gaseous AsHEt, name: ethylhydridoarsenic | CCSD(T)//ωB97X-D3(BJ) (remark: not checked against measurements) | vertical ionization energy: 8.46 eV | E(neutral) − E(anion) with both at the neutral equilibrium geometry: 0.92 eV | AEA: 1.04 eV | E(neutral) − E(anion) at the anion's equilibrium geometry: 1.02 eV
reaction of gaseous TaI5 with 13/4 SiH4(g) to give solid TaSi2, 5/4 SiI4(g) and 13/2 H2(g) | r²SCAN+rVV10//rev-vdW-DF2 (remark: this method missed its lab check, putting depositions too far uphill) | ZPE-uncorrected reaction energy (electronic energies only): -1.69 eV | reaction Gibbs energy at 200 °C with all gaseous species at partial pressures of 1 bar: -3.53 eV | reaction Gibbs energy at 300 °C with all gaseous species at partial pressures of 1 bar: -3.87 eV | reaction Gibbs energy at 400 °C with all gaseous species at partial pressures of 1 bar: -4.23 eV